DFT results

SnSSe (Pmn21) was studied in r2SCAN+D3(BJ), where its calculated lowest direct band-gap energy E_dir equals 1.170 eV.
Within r2SCAN meta-GGA, Ga2S2Te (I4_1md) is found to have an elastic constant C44 of 24.76 GPa, a Poisson's ratio (Voigt–Reuss–Hill average) of 0.198, a speed of sound (longitudinal, polycrystalline) of 3.783 km s⁻¹, a v_t (polycrystal) of 2.321 km s⁻¹ and a Debye temperature (elastic) of 257.6 K.
Within r2SCAN meta-GGA, Al4P3As (R-3m) (remark: without LO-TO splitting) is found to have an ω_max(Γ) of 376 cm⁻¹.
InTaO4 (I41/a) (on the lattice of BiTaO4) was studied in r2SCAN meta-GGA, where its lowest optical phonon frequency at Γ (imaginary shown as negative) equals -42.68 cm⁻¹, its mean high-frequency relative permittivity equals 4.802, its mean long-wavelength refractive index equals 2.191 and its signed birefringence (n_ε − n_ω) equals -0.130.
AgGeP (R3m) was studied in r2SCAN meta-GGA, where its cell volume per atom equals 22.1 A^3/atom.
MgZn2Hg3S5Se (Cm) was studied in LAK (remark: doubtful: it includes the strain energy of another functional's geometry), where its heat of formation equals -0.64 eV/atom.
D019 Ti3Ga was studied in DFT (PBEsol) (remark: without LO-TO splitting), where its ω_max(Γ) equals 288 cm⁻¹.
Sc2SnSb (R-3m) was studied in HISS (remark: without LO-TO splitting), where its ω_max(Γ) equals 247 cm⁻¹.
Within r2SCAN meta-GGA, Hf2RhNiCu2Al2 (P-4m2) is found to have a heat of formation of -0.59 eV/atom.
Within WC, TiCuAl5 (P4/mmm) is found to have a density of electronic states g(E) within roughly 0.2 eV on either side of the Fermi level of 0.598 states/eV per atom.
HgZn3S3Se (R3m) was studied in DFT-LDA, where its heat of formation equals -0.66 eV/atom.
NbMoSi4C6 (Pmm2) was studied in r2SCAN meta-GGA, where its density of electronic states g(E) within roughly 0.4 eV on either side of the Fermi level equals 0.274 states/eV per atom.